First-principles data

Q: What does HSE06 + SOC give for an In0.4375Ga0.5625As/AlP heterostructure, pseudomorphic on GaAs(001)?
A: The electron barrier from the first layer into the second is 0.0343 eV, the hole barrier from the first layer into the second is 1.07 eV, the theoretical first layer's gap is 0.784 eV and the theoretical second layer's gap is 1.89 eV.

Q: What does HSE06 + SOC give for an In0.9375Ga0.0625As/In0.3125Al0.4375Ga0.25As heterostructure, pseudomorphic on In0.625Al0.375As(001)?
A: The electron barrier from the first layer into the second is 0.618 eV, the hole barrier from the first layer into the second is 0.220 eV, the theoretical first layer's gap is 0.341 eV and the theoretical second layer's gap is 1.18 eV.

Q: What does r²SCAN+rVV10 with HSE06 band edges give for the cubic KBr(100)/cubic PbTe(100) interface?
A: The valence offset (film less substrate) is -2.61 eV and the conduction offset (film less substrate) is 2.52 eV.

Task: estimate the r²SCAN+rVV10 with HSE06 band edges result for the orthorhombic KNbO3(010)/cubic GaAs(110) interface.
Answer: valence offset (film less substrate) -3.49 eV and conduction offset (film less substrate) -1.50 eV

Task: estimate the r²SCAN+rVV10 result for the orthorhombic V3B4(001)/cubic MgO(100) interface (remark: this method failed a lab check: work of separation).
Answer: work of separation 2.94 J/m²

Q: What does r²SCAN+rVV10 give for PV3 (I-4) (partner: sapphire(0001))?
A: The work of adhesion to sapphire(0001) by r2SCAN+rVV10 is 1.53 J/m² and the energy of the interface with sapphire(0001) by r2SCAN+rVV10 is 3.13 J/m².

Q: What does r²SCAN+rVV10 give for Fm-3m CaF2(111) on P-3m1 La2O3(0001), fit 3?
A: The work of separation is 0.554 J/m², the shortest distance across is 2.33 Å and the interface dipole is -0.249 eV.

Task: estimate the hybrid DFT (HSE06) result for Hf2O3Zr (P-62m).
Answer: theoretical band gap 0.26 eV